First-principles data

According to mBJ, Al1 B1 P2 in Pm, No. 6 (ε_[001] = +1%, uniaxial) has an electron effective mass of 0.44 electron masses. According to PBEsol, Ge2 O6 S1 Se1 in Pm, No. 6 has an electron effective mass of 0.67 electron masses. According to GLLB-SC, W2Mo2S3Se5 in P3m1 has an electron effective mass of 0.61 electron masses. According to PBEsol, ordered Zr0.5Ti0.5O2 in I41/a, No. 88 has an electron effective mass of 1.92 electron masses. At the PBE level, KO3Cl in Pnma shows an electron effective mass of 3.37 electron masses. According to GLLB-SC, SnGeBi4S8 in C2/m has an electron effective mass of 0.26 electron masses. At the PBE level, ordered GeS0.25Se0.75 in Pm, No. 6 shows an electron effective mass of 0.25 electron masses. According to rev-vdW-DF2, Br1 Cl2 P1 Sc2 in P2/m, No. 10 has an electron effective mass of 2.83 electron masses.